First-principles data

TiTeSe4 [C2/m]; r²SCAN+rVV10; E_form: -0.63 eV/atom
C2H8Cl3MnN [P21/c]; r²SCAN+rVV10; distance to the convex hull: 57 meV atom⁻¹; crystal binding energy relative to isolated atoms: 3.73 eV/atom; D_calc: 1.97 g/cm³
CsCrSnS4 [No. 6]; r²SCAN+rVV10; per-atom electron population of the occupied Cs(5p) states: 6.0; barycentre of the filled part of the Cs 5p band referenced to the valence band edge E_v: -8.13 eV; per-atom electron population of the occupied Cr(3d) states: 4.6; barycentre of the filled part of the Cr 3d band referenced to the valence band edge E_v: -1.64 eV; per-atom electron population of the occupied Sn(5s) states: 1.2; barycentre of the filled part of the Sn 5s band referenced to the valence band edge E_v: -7.67 eV
CaU2O6 [No. 71]; HSE06 hybrid DFT; largest sphere-integrated U moment magnitude: 0.88 μB